Calculated properties

Compound; Symmetry; Functional; Remark; Result
Sr2SI2; R-3m; HSE06+D3; -; lowest Γ-point phonon frequency excluding acoustic modes (imaginary reported as negative) 44.55 cm-1
Cs4Au4Se2TeS; Imm2; DFT-LDA; doubtful: it relaxed to a cell whose proportions differ from the given one's by over 8%; ΔH_f -0.7 eV/atom
BiAgMgSr; F-43m; PET-OMAD-S (machine-learned potential); -; "polycrystalline shear modulus in the Voigt-Reuss-Hill approximation 8.88 GPa; E_VRH 24.82 GPa; elastic constant C11 59.83 GPa; elastic constant C12 30.54 GPa; elastic constant C44 6.28 GPa; Poisson's ratio (Hill) 0.397"
Pd2VMg; P4/mmm; HISS; doubtful; average electron speed at the Fermi level 5.173 10⁵ m/s